Calculated properties

Zn2SnO4 (P4122) with 6.25% of the Zn sites occupied by In (1.5×10²¹ cm⁻³), neutral dopant in a periodic supercell, site coordinated by 6 O, undoped r2SCAN lattice parameters, site symmetry 2, without SOC; r2SCAN (remark: the same calculation in HSE06 missed its lab check; another form is close in energy, and other methods may prefer it); rigid-band blue shift of the absorption edge of the undoped host at the same electron density: 1.375 eV; optical effective mass of the undoped host in the rigid-band approximation at the same electron concentration: 0.471 mₑ; unscreened ħω_p (undoped host, rigid bands, same electron concentration): 2.13 eV
GaSb (F-43m) at 6.25% Sn occupancy of the Ga site (1.1×10²¹ Sn atoms per cm³), periodically repeated neutral impurity, at the pure host's r2SCAN+rVV10 lattice constants, SOC not included; LAK on r2SCAN geometries (remark: the same calculation in HSE06 missed its lab check); rigid-band blue shift of the absorption edge of the undoped host at the same electron density: 0.619 eV; optical effective mass of the undoped host in the rigid-band approximation at the same electron concentration: 0.212 mₑ; unscreened ħω_p (undoped host, rigid bands, same electron concentration): 2.68 eV